r²SCAN gives tetragonal La2MgFeC [P4/mmm] a states at the Fermi level of 0.77 per eV per atom.
r²SCAN predicts that rhombohedral Ba6RhPt2Au [R3] has a magnetisation of 0.010 T and a spin polarisation at Fermi level of -26 %.